Simulation summary

At the r²SCAN level, a neutral phosphorus monovacancy (site 2 of 2) in ordered InP0.4Sb0.6 [Cm] (cell size N_atoms = 40) shows an average outward breathing displacement of the defect's nearest neighbours of -0.118 Å and a maximum atomic displacement in the host lattice of 0.643 Å.
At the HSE06 level, Li substituting for In (6-fold site) in Pd2In3 [P-3m1] (1 in 18) (remark: doubtful) shows a substitution energy E_sub of -0.1 eV.